## Rh in place of one Ta atom 0.8 Å below the Si-terminated TaSi2(10-12) surface
rev-vdW-DF2 results
remark: this method missed its lab check on pure metals
ΔE_sub (Rh from Rh(s), Ta to Ta(s)): -0.32 eV
segregation energy ΔE_seg referenced to a like site 4.2 Å beneath the surface (negative values favour this site): -1.23 eV

## one Ir atom replacing an Ti atom in the topmost plane of the C54-TiSi2(131) surface terminated by both Si and Ti, c > b > a cell setting
BEEF-vdW on rescaled rev-vdW-DF2 geometries results
remark: the same calculation in rev-vdW-DF2 missed its lab check on pure metals
ΔE_sub (Ir from Ir(s), Ti to Ti(s)): -0.77 eV
segregation energy ΔE_seg referenced to a like site 4.6 Å beneath the surface (negative values favour this site): -1.20 eV

## Ni on one N site 4.8 Å below the N-terminated ε-TaN(10-11) surface
RPBE on rescaled rev-vdW-DF2 geometries results
remark: the same calculation in rev-vdW-DF2 missed its lab check on pure metals
substitution energy (Ni taken from ferromagnetic solid Ni, N returned to gaseous NH3 minus 3/2 H2): 4.93 eV

## Hf_Ru substitutional defect in amorphous Ru37Ta37N26, averaged over sites
RPBE on r2SCAN geometries results
remark: not checked against measurements; a learned potential made the glass; only 2 sites gave a value
substitutional defect formation energy (bulk Hf and bulk Ru reservoirs): -0.39 eV

## In_Ta substitutional defect in amorphous Ni50Ta50, averaged over sites
RPBE on r2SCAN geometries results
remark: not checked against measurements; a learned potential made the glass; only 2 sites gave a value
substitutional defect formation energy (bulk In and bulk Ta reservoirs): 0.59 eV

## Al/Rh-terminated RhAl(110) with one outermost Al atom replaced by Ir
RPBE on rescaled rev-vdW-DF2 geometries results
remark: the same calculation in rev-vdW-DF2 missed its lab check on pure metals
ΔE_sub (Ir from Ir(s), Al to Al(s)): 2.76 eV
segregation energy ΔE_seg referenced to a like site 4.3 Å beneath the surface (negative values favour this site): -0.75 eV

## Nb_Ru substitutional defect in amorphous Ru50Ti50, averaged over sites
r2SCAN results
remark: not checked against measurements; a learned potential made the glass
substitutional defect formation energy (bulk Nb and bulk Ru reservoirs): 0.76 eV

## In on Ru's site in amorphous Ru70Ta30, mean over sites
r2SCAN results
remark: not checked against measurements; a learned potential made the glass
substitutional defect formation energy (bulk In and bulk Ru reservoirs): 0.82 eV

## Zn on Ru's site in amorphous Ru70Ta30, mean over sites
PBEsol on r2SCAN geometries results
remark: not checked against measurements; a learned potential made the glass
substitutional defect formation energy (bulk Zn and bulk Ru reservoirs): 0.09 eV

## substitutional Zr on one Al site 1.1 Å below the Al-terminated Al3Ti(110) surface
BEEF-vdW on rescaled rev-vdW-DF2 geometries results
remark: the same calculation in rev-vdW-DF2 missed its lab check on pure metals
ΔE_sub (Zr from Zr(s), Al to Al(s)): 0.48 eV
segregation energy ΔE_seg referenced to a like site 4.0 Å beneath the surface (negative values favour this site): 0.00 eV

## substitutional Zr impurity at a lattice site 3.7 Å beneath the (110) surface of Cu
rev-vdW-DF2 results
remark: this method missed its lab check on pure metals
ΔE_sub (Zr from Zr(s), Cu to Cu(s)): 0.44 eV

## Ni(100) (FM state) with I on one Ni site 5.2 Å deep
rev-vdW-DF2 results
remark: this method missed its lab check on pure metals
substitution energy with I referenced to HI(g) − ½ H2(g) and Ni to ferromagnetic bulk Ni: 2.05 eV